DFT results

TiSi₂ (Fddd), Sb dopant on a Si site (SbSi), cell axes in order of increasing length a, b, c / RPBE (remark: not checked against measurements) / defect formation energy relative to the lowest-energy Sb site at the Ti-rich limit where a native defect becomes spontaneous 0.00 eV / defect formation energy relative to the lowest-energy Sb site at the Si-rich limit where a native defect becomes spontaneous 0.30 eV / E_f − E_f,min for Sb sites at mid-range chemical potentials 0.00 eV
NiAl (Pm3̄m), Sb dopant on an Al site (SbAl) / PBEsol (remark: not checked against measurements) / defect formation energy relative to the lowest-energy Sb site at the Ni-rich limit where a native defect becomes spontaneous 0.00 eV / defect formation energy relative to the lowest-energy Sb site at the Al-rich limit where a native defect becomes spontaneous 0.00 eV / E_f − E_f,min for Sb sites at mid-range chemical potentials 0.00 eV